An N atom (bonded to 2 H and N, and to Hf of the surface; donating an H bond to F; one of 2 alike) of intact adsorbed N2H4 on fluorinated (-111) face of monoclinic-phase HfO2 carrying 18.3 fluorine atoms per square nanometer (coverage 0.76 per nm²) was studied in r2SCAN+rVV10 (remark: the surface is metastable, as it has a lower form; a bond of the surface opens), where its r(N-H) equals 1.02 Å, its N-N bond distance equals 1.45 Å, its N–Hf bond length to the surface equals 2.42 Å, its d(H···F) of the donated H-bond equals 1.73 Å and its height above the topmost non-hydrogen atom of the adsorbate-free surface equals 0.1 Å.